DFT results

* the gas-phase dissociative electron attachment e⁻ + BCl2(OSiMe3) → BCl2⁻ + OSiMe3: r²SCAN-D4//ωB97X-D3(BJ) (remark: not checked against measurements) thermochemical reaction threshold ΔE(0 K) 5.06 eV
* the gas-phase dissociation CoF(CO)⁺ → CoF⁺ + CO: ωB97M-V//ωB97X-D3(BJ) (remark: not checked against measurements) dissociation energy at 0 K 1.68 eV
* amorphous HfO2 with 6.7×10¹⁴ OH/cm², tetrakis(dimethylamido)hafnium adsorbed on a full inhibitor layer of 1,3-dimethylimidazol-2-ylidene (bound by IMe + H* → C5H9N2*; 0.8 per nm²), in-plane cell area 1.19 nm²: transition-state theory on rev-vdW-DF2//r²SCAN+rVV10 (remark: not checked against measurements; crowded by its periodic images; one patch of a glass that a learned potential made; with estimated vibrations) Arrhenius E_des for intact molecular desorption at 250 °C 1.47 eV, base-10 logarithm of the rate constant for desorption of the intact molecule in s⁻¹ at 150 °C 7.1, base-10 logarithm of the rate constant for desorption of the intact molecule in s⁻¹ at 250 °C 10.5, base-10 logarithm of the rate constant for desorption of the intact molecule in s⁻¹ at 350 °C 12.8
* H at an interstitial site in amorphous In-Ga-Zn oxide (In:Ga:Zn = 3:1:2 at. ratio), charge state -1, hydroxyl group, O–Zn bonds 2.00 and 2.47 Å, O–In bond 2.10 Å, nearest H···O contact 1.82 Å: DFT-r2SCAN (remark: a learned potential made the glass; this method's wavenumbers just missed their lab check) harmonic O–H stretch wavenumber 3438 cm⁻¹, d_O-H 0.978 angstrom, net Bader charge of H 0.60 e
* the gas-phase dissociative ionization e⁻ + BMe3(PH3) → BMe2(PH3) + CH3⁺ + 2 e⁻: B2GP-PLYP-D3(BJ)//ωB97X-D3(BJ) (remark: not checked against measurements) thermochemical reaction threshold ΔE(0 K) 13.26 eV
* Ti substituting for B in free-standing single-layer h-BN: DFT-HSE06 (remark: depends on the cell's size; a lower bound, as the guest's own compounds aren't counted; not checked against measurements) defect formation energy in the neutral charge state, B-rich limit, hcp Ti reference 3.35 eV, defect formation energy in the neutral charge state, N-rich limit, hcp Ti reference 0.68 eV
* perovskite cell of 8 CaTiO3 units with 1 of its titanium atoms replaced by germanium, SG P-1, relaxed to stress = 0, apc ≤ bpc ≤ cpc, 1 domain, 0 K, const. strain: r²SCAN+rVV10 with PBEsol's Born charges and ε∞ (remark: this method missed its lab check; functionals disagree over twofold along one direction; r2SCAN+rVV10 overestimates undoped CaTiO3's permittivity) lowest eigenvalue of ε(0) 155, intermediate principal component of the diagonalized static dielectric tensor 211, largest eigenvalue of the static dielectric tensor 224
* surface reaction SiIN(C(CH3)(NCH(CH3)2))(CH(CH3)2)(ads) → iPr-amd(ads) + SiI(ads) on CoSi2(111) with Si termination, iPr-amd: N,N'-diisopropylacetamidinate: RPBE//rev-vdW-DF2 (remark: not checked against measurements) energy change of the surface reaction, each species adsorbed on its own 0.07 eV
* NiSrGe (Pnma), structure optimized with r2SCAN, axes chosen so that c > a > b: LAK + Boltzmann transport with a constant mean free path (remark: the same calculation in r2SCAN missed its lab check; so anisotropic that a polycrystal's value can lie far from the mean) 1/(e·abs(mean RH)) at 295 K 1.77 ×10²² cm⁻³, μH(295 K) per nm of mean free path 1.30 cm2/V·s
* amorphous ternary oxide containing indium and zinc in a mole ratio of 1 to 2, In atom (neighbours O at 2.05, 2.07, 2.08 and 2.30 Å; nearest metal Zn at 2.86 Å; 2.09 Å from the defect) at an O vacancy (charge +1; the missing O was bonded to 2 In and 1 Zn; nearest metals Zn at 1.7 Å, In at 2.1 Å, In at 2.1 Å, Zn at 2.9 Å and Zn at 3.2 Å): LAK on r²SCAN geometries (remark: not checked against measurements; a learned potential made the glass; the isotropic part lacks core polarization; this form is never the stable one in HSE06) A_iso(¹¹⁵In) 613 MHz, ¹¹⁵In hyperfine coupling tensor principal component (smallest in magnitude) 563 MHz, principal ¹¹⁵In hyperfine coupling constant of intermediate magnitude 564 MHz, principal hyperfine parameter Aii of ¹¹⁵In (largest in magnitude) 711 MHz
* amorphous In-Ga-Zn-O (In:Ga:Zn = 2:1:3), O atom (neighbours Ga at 1.90 Å (which has 5 O), Zn at 2.09 Å (5 O), In at 2.10 Å (5 O), Zn at 2.12 Å (4 O); 3.79 Å from the defect) at interstitial H (charge -1; as H on metal; nearest metals Zn at 1.6 Å, Zn at 1.9 Å, Zn at 2.8 Å, Zn at 3.0 Å and In at 3.1 Å): HSE06 ΔSCF on r²SCAN geometries (remark: not checked against measurements; a learned potential made the glass; the structure isn't a minimum in HSE06; usually not the lowest form at this charge; without the cell's charged background, about 0.2 eV higher per unit of positive charge) O 1s core-level shift (CLS) from the mean O binding energy in the pristine film -0.04 eV
* decomposition of surface-bound MoOF2 to surface-bound MoOF and fluorine adatom on Mo(321): rev-vdW-DF2 (remark: this method puts whole depositions too far uphill) energy change of the surface reaction, each species adsorbed on its own -0.74 eV
* surface-bound SiCl3CH3 on (10-11)-oriented hexagonal MoSi2 with silicon termination: r²SCAN+rVV10//rev-vdW-DF2 (remark: the same calculation in rev-vdW-DF2 missed its lab check) adsorption energy E_ads (negative = bound) -0.48 eV, formation energy w.r.t. CH4(g) + SiH4(g) + HCl(g) + H2(g) -2.97 eV
* SiMeCl3 adsorbed on bare NiAl(110), undissociated, 1.08 molecules/nm²: r²SCAN+rVV10 (remark: this method missed its lab check; at best metastable, as a reacted form is lower in r2SCAN+rVV10) adsorption energy (negative if bound) -0.40 eV
* fluorine substituting for oxygen in amorphous indium gallium zinc oxide (In:Ga:Zn = 3:2:1), O site originally coordinated by Ga (1.97 Å) and three In (2.12, 2.19, 2.22 Å), EF at the CBM, referenced to ½F2 and ½O2: HISS (remark: a learned potential made the glass; not checked against measurements; one site in one model) ΔEf (charge +1) -0.76 eV, ΔEf (charge -1) 1.74 eV
* amorphous Si3N4, surface groups: 4.3 NH2/nm² + 4.3 NH/nm², (cyclopentadienyl)tris(dimethylamido)hafnium adsorbed on a full inhibitor layer of trichloro(propyl)silane (bound by Si(nPr)Cl3 + H* → SiC3H7Cl2* + HCl; 2.6 per nm²), less one molecule per cell,, in-plane cell area 1.16 nm²: transition-state theory on r²SCAN+rVV10 (remark: not checked against measurements; one patch of a glass that a learned potential made; the slab has a lower form; with estimated vibrations) base-10 logarithm of the rate constant for desorption of the intact molecule in s⁻¹ at 150 °C 11.9
* B-Nb2O5, interstitial Mo: DFT-r2SCAN (remark: the guest may have taken a host atom's site) Mo–O nearest-neighbour bond length for charge +5 1.80 angstrom
* bare Pt(111) surface, reaction MoO2Cl2 → MoO2Cl* + Cl* at a full inhibitor layer of (dimethylamino)trimethylsilane (bound by SiMe3(NMe2) → SiC5H14N* + ½ H2; 1.8 per nm²), less one molecule per cell,, in-plane cell area 1.67 nm²: r²SCAN+rVV10 (remark: not checked against measurements; an unconfirmed saddle) apparent activation energy relative to the separated reactants -2.02 eV, change in transition-state energy due to the inhibitor (inhibited − uninhibited, most favorable site on each) -0.42 eV
* (001)-oriented SrRuO3/P4mm-BaTiO3/SrRuO3 heterostructure with SrO-terminated electrodes under short-circuit boundary conditions, 17 cation planes thick, ending in TiO2, cubic perovskite SrRuO3 strained to fit the film, abrupt single-domain model, with Zr in place of all the outermost cations at its top interface, at the bottom electrode: spin-polarized r²SCAN+rVV10 on geometries relaxed without spin (remark: the same calculation in r2SCAN+rVV10 missed its lab check; a band edge is near the Fermi level in r2SCAN+rVV10, so carriers may spill into the film; includes any change in the interface's bonding) switching-induced shift of the electron injection barrier (P away from minus toward the electrode) 0.97 eV
* gas-phase conversion of Co(CH2CHCH2)(CO)3 to CoCl(CO)3 via protonolysis by HCl with release of CH3CHCH2: CCSD(T)//ωB97X-D3(BJ) (remark: the same calculation in ωB97M-V missed its lab check on transition metals' reaction enthalpies; a large T1 diagnostic) ΔH_rxn at 298 K 2.0 kJ/mol
* hydroxylated α-cristobalite SiO2(101) (single silanols, 4.9 OH/nm²), surface O atom (bonded to Si, and to Hf of the adsorbate; 0.4 Å below the adsorbate-free surface's top heavy atom) beside the adsorbed product of the step O-Hf(NEtMe)3* + H → O-Hf(NEtMe)2(NMeCHMe)* + H2 (earlier: Hf(NEtMe)4 binds at O-H and loses NEtMe as HNEtMe), adsorbed at an areal density of 0.61/nm²: PBEsol ΔSCF on r²SCAN+rVV10 geometries (remark: its lab check passed, but had no case like this; the product may have lower forms) oxygen 1s ionisation energy referred to the adsorbate-free surface's vacuum level after calibration against a single measured line 536.32 eV, O 1s relative binding energy (substrate line set to zero) -1.62 eV
* the gas-phase ion-pair formation e⁻ + AlMe(NEtMe) → Al(NEtMe)⁺ + CH3⁻ + e⁻: CCSD(T)//ωB97X-D3(BJ) (remark: not checked against measurements) thermochemical reaction threshold ΔE(0 K) 9.41 eV
* isolated neutral P–Ni diatomic system, lowest state found, classical two-body scattering using the repulsive portion of V(R), COM collision energy: scalar-relativistic LDA (remark: not checked against measurements) momentum-transfer cross section at 100 eV 2.77 Å², momentum-transfer cross section at 300 eV 1.73 Å², momentum-transfer cross section at 1000 eV 0.889 Å², momentum-transfer cross section at 3000 eV 0.416 Å²
* aqueous-phase deprotonation reaction [TiO(C2H4O2)(H2O)4]²⁺ → [TiO(C2H3O2)(H2O)4]⁺ + H⁺, ligand, in any protonation state: acetate: ωB97M-V/SMD//B3LYP-D4 with 12 explicit outer waters plus a DLPNO-CCSD(T) correction found without them (remark: the same calculation in ωB97M-V/SMD missed its lab check; the method's mean absolute error on like measurements is 1.9 log units) ionisation constant pKa at 25 °C -2.2
* extra Zn atom in hydrogenated amorphous silicon carbide (SiC:H) with 42% H, total cell charge 0, mean over cells of the lowest-energy site: HSE06 on r²SCAN geometries (remark: not checked against measurements; the glass is a bond-switching model) solution energy relative to an isolated Zn atom 0.19 eV
* the gas-phase reaction WF6 + cyclo[OSiH2OSiH2] → W(OSiH2OSiH2F)F5, second reactant: a molecular model of a siloxane ring of two Si; surface modeled: silica: ωB97M-V//ωB97X-D3(BJ) (remark: not checked against measurements) ΔH_rxn at 298 K -174.3 kJ/mol, reaction free energy ΔG at 100 °C and 1 bar -132.5 kJ/mol, reaction free energy ΔG at 200 °C and 1 bar -119.5 kJ/mol, reaction free energy ΔG at 300 °C and 1 bar -106.4 kJ/mol, reaction free energy ΔG at 400 °C and 1 bar -93.1 kJ/mol
* bare Ru(0001) surface, reaction Mo(cht)(CO)3 → Mo(cht)(CO)2* + CO* (Mo(cht)(CO)3 = tricarbonyl(cycloheptatriene)molybdenum), 1.01 nm² supercell, gas pressure 10 Pa: transition-state theory on optB88-vdW//r²SCAN+rVV10 (remark: r2SCAN+rVV10 missed its lab check on sticking probabilities; a higher saddle may lie on the way; a lower path may exist; the adsorbed molecule has a nearly broken bond; the product can fall back, so it assumes a further step that takes 1 s) log10 of net reaction events per site per second at 150 °C, disregarding competing reactions -0.9, log10 of net reaction events per site per second at 250 °C, disregarding competing reactions -0.6, log10 of net reaction events per site per second at 350 °C, disregarding competing reactions -0.3, log10 of net reaction events per site per second at 450 °C, disregarding competing reactions -0.1
* gaseous TiF4(C2H4), name: (ethylene)tetrafluorotitanium: ωB97M-V//ωB97X-D3(BJ) energy change of the cation on relaxation from the neutral geometry (cation consists of weakly bound fragments) -1.08 eV, anion ΔE_relax (neutral geometry → loosely bound fragments) -1.01 eV
* R-type MoSe2 homobilayer with AbA BcB stacking, compressive normal stress of 8 GPa across the layers, letters run bottom to top, capital letters denote anions: optB86b-vdW (remark: not checked against measurements) valence band edge referenced to the upper vacuum level -4.857 eV, CBM energy referenced to the top-surface vacuum level -4.179 eV
* amorphous HfO2 film with TiN(001) top and bottom electrodes and 5.2 × 10¹⁴ cm⁻² of extra oxygen, Hf atom (bonded to 7 O at 2.07 to 2.48 Å and 1 Cl at 2.76 Å; bonded to the added Cl; 3.4 Å into the amorphous HfO2 from the electrode's outer plane) at Cl on O's site (2.3 Å into the amorphous HfO2 from the electrode's outer plane) in a stack: LAK ΔSCF on r²SCAN geometries (remark: atoms' shifts narrowly missed their lab check; one small model of the interface; the stack has a lower, rebuilt form; a final state screened by an electron from the metal, up to 1 eV under the poorly screened one; the oxide's binding energies are probably too high) Hf 4f binding energy relative to gas-phase HfF4 (solid referenced to the Fermi level, gas to the vacuum level) -8.08 eV
* isolated neutral F–Cr diatomic system, putative electronic ground state: scalar-relativistic r²SCAN ε_HOMO(R = 0.4 Å) -4.00 eV, ε_HOMO(R = 0.45 Å) -4.10 eV, ε_HOMO(R = 0.5 Å) -3.58 eV, ε_HOMO(R = 0.6 Å) -3.39 eV, ε_HOMO(R = 0.7 Å) -3.16 eV, ε_HOMO(R = 0.8 Å) -2.89 eV
* wurtzite-type AlN doped with hafnium on 2.08% of the cation sites and carbon on 2.08% of the anion sites, fully relaxed, single Al47HfCN47 SQS: r²SCAN+rVV10 ε⊥^S (static, E ⊥ c) 7.96, clamped static relative permittivity along the c axis 10.16